With HSE06-D3(BJ) on r2SCAN+rVV10 geometries, we obtain for parallel bilayer InSe with AbbA BccB stacking (under a vertical pressure of 1 GPa, sites lettered from the bottom, anions in capitals) (remark: not checked against measurements) a potential step ΔV (upper minus lower vacuum) of -1.4 mV.
Calculations on a bilayer of α-In2Se3-type Ga2Se3 (fourfold side down) in AbBcA AcCbA stacking (sites lettered from the bottom, anions in capitals) with optB86b-vdW (remark: not checked against measurements; rough, as the gap is nearly or fully closed) yield a potential step ΔV (upper minus lower vacuum) of -1999.8 mV.
With r2SCAN+rVV10, we obtain for a bilayer of α-In2Se3 (fourfold side down) in AbBcA BaAcB stacking (sites lettered from the bottom, anions in capitals) (remark: not checked against measurements; rough, as the gap is nearly or fully closed; a layer's own planes slip at some shifts, so it may keep its form only by symmetry) a potential step ΔV (upper minus lower vacuum) of -2493.0 mV and an electron transfer from the bottom layer to the top layer of -5.15 ×10¹² cm⁻².
Calculations on a parallel bilayer of PtS2 on HfS2 in AbC CaB stacking (sites lettered from the bottom, anions in capitals, strained to a common lattice) with HSE06-D3(BJ) on r2SCAN+rVV10 geometries (remark: not checked against measurements) yield a potential step ΔV (upper minus lower vacuum) of 53.2 mV.
Calculations on a parallel bilayer of GaSe-type AlTe on InSe in AbbA AbbA stacking (sites lettered from the bottom, anions in capitals, strained to a common lattice) with rev-vdW-DF2 (remark: not checked against measurements) yield a potential step ΔV (upper minus lower vacuum) of 124.8 mV.
Calculations on an antiparallel bilayer of CdI2-type ZnCl2 on H-MoTe2 in AbA CbA stacking (sites lettered from the bottom, anions in capitals, strained to a common lattice) with rev-vdW-DF2 (remark: not checked against measurements) yield a potential step ΔV (upper minus lower vacuum) of 132.4 mV, a frequency of the shearing vibration between rigid layers of 13.2 1/cm and an ω_LBM (rigid layers) of 29.0 1/cm.
With HSE06-D3(BJ) on r2SCAN+rVV10 geometries, we obtain for 2L MoS₂ (3R, AbA/BcB) (sites lettered from the bottom, anions in capitals) (remark: not checked against measurements) a potential step ΔV (upper minus lower vacuum) of -49.7 mV.
Calculations on a bilayer of WSSe (S-W-Se from the bottom) on MoSSe (Se-Mo-S from the bottom) in AbA AcA stacking (sites lettered from the bottom, anions in capitals, strained to a common lattice) with rev-vdW-DF2 (remark: not checked against measurements) yield a potential step ΔV (upper minus lower vacuum) of -3.1 mV.
Calculations on bilayer WSe₂ (bottom)/MoSSe (top, Se-Mo-S going up) with stacking sequence AbA BaB (sites lettered from the bottom, anions in capitals, strained to a common lattice) with HSE06-D3(BJ) on r2SCAN+rVV10 geometries (remark: not checked against measurements) yield a potential step ΔV (upper minus lower vacuum) of -797.3 mV.
With rev-vdW-DF2 in Quantum ESPRESSO on VASP's geometries, we obtain for bilayer MoSe₂ (bottom)/MoSSe (top, S-Mo-Se going up) with stacking sequence AbA BaB (sites lettered from the bottom, anions in capitals, strained to a common lattice) (remark: not checked against measurements; a Janus layer's step is sensitive to this code's pseudopotentials) a potential step ΔV (upper minus lower vacuum) of 568.4 mV.
With HSE06-D3(BJ) on r2SCAN+rVV10 geometries, we obtain for a Janus WSSe homobilayer with atomic sequence S-W-Se-Se-W-S and stacking sequence AbA BcB from bottom to top (sites lettered from the bottom, anions in capitals) (remark: not checked against measurements) a potential step ΔV (upper minus lower vacuum) of -33.1 mV.
Calculations on R-stacked bilayer H-MoTe₂ in the AbA BcB configuration (under a vertical pressure of 1 GPa, sites lettered from the bottom, anions in capitals) with rev-vdW-DF2 (remark: not checked against measurements) yield a potential step ΔV (upper minus lower vacuum) of -72.7 mV, a frequency of the shearing vibration between rigid layers of 19.2 1/cm, an ω_LBM (rigid layers) of 29.7 1/cm, an energy separation of the two uppermost valence bands at the K point of 87 meV and an atom-averaged electrostatic potential of the upper layer minus that of the lower layer of -68.4 mV.